Within DFT-PBE, AlB<sub>4</sub>GaMn<sub>4</sub> in C2/m (+0.5% biaxial strain in the (010) plane) is found to have a maximum first-shell bond length around gallium of 2.910 Å and a strain perpendicular to the (010) plane of -0.298 %.
Within DFT (LDA), Al<sub>6</sub>Ni<sub>5</sub>Pd in C2/m is found to have a N(E) within ~0.4 eV of E<sub>F</sub> of 0.404 states/eV per atom.
Within MACE-MPA-0 (machine-learned potential), SiTi in Cmmm (-0.5% biaxial strain in the (010) plane) is found to have a min. optical phonon freq. at Γ (imag. as negative) of 143.1 cm⁻¹.
Ti8Mo4CN3 in P-3m1 (at 4 GPa) was studied in DFT-PBEsol, where its N(E) within ~0.4 eV of E<sub>F</sub> equals 0.849 states/eV per atom.
Hf2Ta3C5 in C2/m was studied in DFT-PBE, where its N(E) within ~0.2 eV of E<sub>F</sub> equals 0.266 states/eV per atom.
Within PET-OMat-S (machine-learned potential), chalcopyrite CuGaSe<sub>2</sub> in I-42d (at 3 GPa) is found to have a min. optical phonon freq. at Γ (imag. as negative) of 53.48 cm⁻¹.
Si<sub>6</sub>TiV<sub>2</sub> in C222 was studied in DFT-PBEsol, where its ΔE<sub>f</sub> equals -0.62 eV atom⁻¹.
Within DFT-PBEsol, Sr3Zr2TiO9 in Cmmm (+0.75% shear strain between [010] and [100]) (remark: doubtful: the cell may not be fully relaxed) is found to have a reciprocal of the direction-averaged inverse hole effective mass of 1.393 m0, an energy difference ΔE with respect to the unstrained lattice of 0.217 meV atom⁻¹ and a σ<sub>shear</sub> of 0.770 GPa.